DFT results

[optB88-vdW//r²SCAN+rVV10] amorphous HfO2 surface with an OH density of 6.7 nm⁻², reaction O-H* + Hf(MeCp)2Me2 → O-Hf(MeCp)2Me* + CH4 (Hf(MeCp)2Me2 = dimethylbis(methylcyclopentadienyl)hafnium) at a full inhibitor layer of acetylacetone (enol) (bound by Hacac + OH* → C5H7O2* + H2O; 3.3 per nm²), less one molecule per cell,, simulation cell cross-section 1.19 nm² (remark: not checked against measurements; a surface atom is drawn up, over an unknown barrier; one patch of a glass that a learned potential made): energy change of reaction from isolated reactants to adsorbed products = -1.48 eV, energy of the separated products relative to the separated reactants = -1.36 eV